First-principles data

Cu2BeSnS4 [I-4], bands: hse06, direction: fastest, kelvin: 300, field: 100, length: 50, height: 0.65 by ensemble Monte Carlo (on r2SCAN's valleys corrected by HSE06, with an input set by hand) (remark: with an input chosen by hand) -> longitudinal electron mobility (∥ E, Monte Carlo) 690 cm2/V·s
trigonal Li₂ThN₂ [No. 164], bands: hse06, direction: fastest, kelvin: 300, field: 100, length: 50, height: 1.0 by ensemble Monte Carlo (on r2SCAN's valleys corrected by HSE06, with an input set by hand) (remark: with an input chosen by hand) -> longitudinal electron mobility (∥ E, Monte Carlo) 48 cm2/V·s
tetragonal Si₂BP [No. 122], bands: hse06, direction: fastest, kelvin: 300, field: 100, length: 50 by ensemble Monte Carlo (on r2SCAN's valleys corrected by HSE06) -> longitudinal electron mobility (∥ E, Monte Carlo) 2700 cm2/V·s
orthorhombic SrGa₂S₄ [No. 66], bands: hse06, direction: fastest, kelvin: 300, field: 100, length: 50, height: 0.02 by ensemble Monte Carlo (on r2SCAN's valleys corrected by HSE06, with an input set by hand) (remark: with an input chosen by hand) -> longitudinal electron mobility (∥ E, Monte Carlo) 55 cm2/V·s
monoclinic Rb₂W₂O₇ [No. 14] by ensemble Monte Carlo (on r2SCAN's valleys corrected by HSE06) (remark: with imaginary phonons left out) -> longitudinal electron mobility (∥ E, Monte Carlo) 9 cm2/V·s, average electron energy at 300 kV/cm 0.043 eV, electron ⟨v⟩ over the first 50 nm travelled at F = 300 kV/cm 0.233 10⁷ cm/s, electron drift velocity under an applied field of 300 kV/cm 0.23 10⁷ cm/s
triclinic RbSnS₃ [No. 2] by ensemble Monte Carlo (on r2SCAN's valleys corrected by HSE06) -> longitudinal electron mobility (∥ E, Monte Carlo) 39 cm2/V·s, average electron energy at 100 kV/cm 0.053 eV, electron ⟨v⟩ over the first 50 nm travelled at F = 100 kV/cm 0.34 10⁷ cm/s, electron drift velocity under an applied field of 100 kV/cm 0.35 10⁷ cm/s
α-AgGaO₂ [No. 166] by ensemble Monte Carlo (on r2SCAN's valleys corrected by HSE06) -> longitudinal electron mobility (∥ E, Monte Carlo) 450 cm2/V·s, electron ⟨v⟩ over the first 50 nm travelled at F = 300 kV/cm 3.01 10⁷ cm/s
orthorhombic ZnBe₂Se₃ [No. 44], bands: hse06, direction: fastest, kelvin: 300, field: 100, length: 50 by ensemble Monte Carlo (on r2SCAN's valleys corrected by HSE06) -> longitudinal electron mobility (∥ E, Monte Carlo) 310 cm2/V·s
tetragonal LiBeAs [No. 129], bands: hse06, direction: fastest, kelvin: 300, field: 100, length: 50, screening: 0.0133 by ensemble Monte Carlo (on r2SCAN's valleys corrected by HSE06, with an input set by hand) (remark: with an input chosen by hand) -> longitudinal electron mobility (∥ E, Monte Carlo) 1200 cm2/V·s
orthorhombic Ag₃SbS₄ [No. 31], bands: hse06, direction: fastest, kelvin: 300, field: 20, length: 50, mass: 0.26 by ensemble Monte Carlo (on r2SCAN's valleys corrected by HSE06, with an input set by hand) (remark: with an input chosen by hand) -> longitudinal electron mobility (∥ E, Monte Carlo) 330 cm2/V·s
cubic BAs [No. 216], bands: hse06, direction: fastest, kelvin: 300, field: 100, length: 50 by ensemble Monte Carlo (on r2SCAN's valleys corrected by HSE06) (remark: with couplings borrowed from higher states) -> longitudinal electron mobility (∥ E, Monte Carlo) 1000 cm2/V·s
orthorhombic Sr₂HfS₄ [No. 55] by ensemble Monte Carlo (on r2SCAN's valleys corrected by HSE06) -> longitudinal electron mobility (∥ E, Monte Carlo) 42 cm2/V·s, average electron energy at 20 kV/cm 0.043 eV, electron ⟨v⟩ over the first 50 nm travelled at F = 20 kV/cm 0.08 10⁷ cm/s, electron drift velocity under an applied field of 20 kV/cm 0.083 10⁷ cm/s
cubic PtAsP [No. 198] by ensemble Monte Carlo (on r2SCAN's valleys corrected by HSE06) -> longitudinal electron mobility (∥ E, Monte Carlo) 2400 cm2/V·s
tetragonal ZnBeTe₂ [No. 122], bands: hse06, direction: fastest, kelvin: 300, field: 100, length: 50, deformation: 0.5 by ensemble Monte Carlo (on r2SCAN's valleys corrected by HSE06, with an input set by hand) (remark: with an input chosen by hand, with couplings borrowed from higher states) -> longitudinal electron mobility (∥ E, Monte Carlo) 480 cm2/V·s
tetragonal MgGeP₂ [No. 122], bands: hse06, direction: fastest, kelvin: 300, field: 100, length: 50, screening: 0.0169 by ensemble Monte Carlo (on r2SCAN's valleys corrected by HSE06, with an input set by hand) (remark: with an input chosen by hand) -> longitudinal electron mobility (∥ E, Monte Carlo) 290 cm2/V·s
CsKSe3 [Cmc21], bands: hse06, direction: fastest, kelvin: 300, field: 100, length: 50, screening: 0.11 by ensemble Monte Carlo (on r2SCAN's valleys corrected by HSE06, with an input set by hand) (remark: with an input chosen by hand) -> longitudinal electron mobility (∥ E, Monte Carlo) 47 cm2/V·s